Simulation summary

1. Ga2SeS (P-6m2), Ge_Ga (site 2 of 4), 1 of 24 replaced: rVV10 (remark: doubtful) net spin magnetisation per cell 0.250 μ_B, largest on-site spin moment 0.040 μ_B
2. SrMg2CrN4 (Pmn2_1), O_N (site 1 of 3), 1 of 16 replaced: DFT-PBEsol net spin magnetisation per cell 1 μ_B, largest on-site spin moment 0.581 μ_B
3. W3MoS4Se2Te2 (P3m1), P_S (site 4 of 4), 1 of 16 replaced: r²SCAN+D3(BJ)-ATM (remark: doubtful) net spin magnetisation per cell 0.248 μ_B, largest on-site spin moment 0.023 μ_B
4. Rb2K4SbBi (P-6m2), Ba_Rb (next to 3 Bi and 6 K), 1 of 6 replaced: HSEsol (remark: doubtful) net spin magnetisation per cell 1 μ_B
5. ZrSn3SSe7 (P1), Cl_Se (site 1 of 7), 1 of 14 replaced: rVV10 (remark: doubtful) net spin magnetisation per cell 0.253 μ_B, largest on-site spin moment 0.026 μ_B
6. Rb3KCu2P2 (Pm), V_Rb^{×} (site 3 of 3), periodic cell with 32 atoms: r²SCAN+rVV10 (remark: doubtful) net spin magnetisation per cell 0.983 μ_B
7. Co6AlGe (P4/mmm), V_Co^{×} (site 2 of 3), periodic cell with 32 atoms: DFT-PBEsol (remark: doubtful) net spin magnetisation per cell 28.09 μ_B
8. Ca3VN3 (Cmcm), Pb_V, 1 of 4 replaced: TASK net spin magnetisation per cell 1 μ_B, largest on-site spin moment 0.904 μ_B
9. Pd3In (Pm-3m), Ru_In, 1 of 8 replaced: DFT-PBEsol (remark: doubtful) net spin magnetisation per cell 1.92 μ_B
10. Ag2Cu4Al (R3m), Ni_Cu (site 3 of 4), 25% Ni doping: DFT-PBEsol (remark: doubtful) net spin magnetisation per cell 0.185 μ_B, largest on-site spin moment 0.188 μ_B
11. Ba3MnSn2O9 (P-3m1), Mn_Sn^{×}, periodic cell with 30 atoms: DFT-r2SCAN net spin magnetisation per cell 9 μ_B, largest on-site spin moment 2.701 μ_B
12. CsKCd2P2 (P-3m1), V_P^{×}, periodic cell with 24 atoms: DFT-r2SCAN (remark: doubtful: the moment doesn't fit the electron count, so bands are partly filled on this k-mesh) net spin magnetisation per cell 0.555 μ_B, largest on-site spin moment 0.036 μ_B